GaNb2S4 (space group Imm2); r²SCAN; Ga 4s partial density of states at the Fermi level per eV per Ga atom 0.095; Ga 4p partial density of states at the Fermi level per eV per Ga atom 0.049; Nb 4d partial density of states at the Fermi level per eV per Nb atom 0.96; S 3p partial density of states at the Fermi level per eV per S atom 0.13
GaFeIr2 (space group P4/mmm, #123); r²SCAN; Ir 5d partial density of states at the Fermi level per eV per Ir atom 0.21; Fe 3d partial density of states at the Fermi level per eV per Fe atom 0.48; Ga 4s partial density of states at the Fermi level per eV per Ga atom 0.011; Ga 4p partial density of states at the Fermi level per eV per Ga atom 0.074
cubic perovskite PdEuH3; r²SCAN; Eu 5d partial density of states at the Fermi level per eV per Eu atom 0.24; Eu 4f partial density of states at the Fermi level per eV per Eu atom 0.67; Pd 4d partial density of states at the Fermi level per eV per Pd atom 0.19; H 1s partial density of states at the Fermi level per eV per H atom 0.044
Sc2MgAl (space group Fm-3m); r²SCAN; Sc 3d partial density of states at the Fermi level per eV per Sc atom 1.00; Al 3p partial density of states at the Fermi level per eV per Al atom 0.059
Zr4RhCu (space group I422); r²SCAN; Zr 4d partial density of states at the Fermi level per eV per Zr atom 1.18; Rh 4d partial density of states at the Fermi level per eV per Rh atom 0.34; Cu 3d partial density of states at the Fermi level per eV per Cu atom 0.12
Ga4Pt3Sr2Ge (space group P-4m2, #115); r²SCAN; Sr 4d partial density of states at the Fermi level per eV per Sr atom 0.46; Pt 5d partial density of states at the Fermi level per eV per Pt atom 0.28; Ga 4s partial density of states at the Fermi level per eV per Ga atom 0.064; Ga 4p partial density of states at the Fermi level per eV per Ga atom 0.49; Ge 4s partial density of states at the Fermi level per eV per Ge atom 0.086; Ge 4p partial density of states at the Fermi level per eV per Ge atom 0.27
SnGaAg (space group Cm, #8); r²SCAN; Ag 4d partial density of states at the Fermi level per eV per Ag atom 0.058; Ga 4s partial density of states at the Fermi level per eV per Ga atom 0.10; Ga 4p partial density of states at the Fermi level per eV per Ga atom 0.24; Sn 5s partial density of states at the Fermi level per eV per Sn atom 0.077; Sn 5p partial density of states at the Fermi level per eV per Sn atom 0.41
Zn9Ir2La (space group I4_1/amd, #141); r²SCAN; La 5d partial density of states at the Fermi level per eV per La atom 0.99; La 4f partial density of states at the Fermi level per eV per La atom 0.15; Ir 5d partial density of states at the Fermi level per eV per Ir atom 0.51; Zn 3d partial density of states at the Fermi level per eV per Zn atom 0.011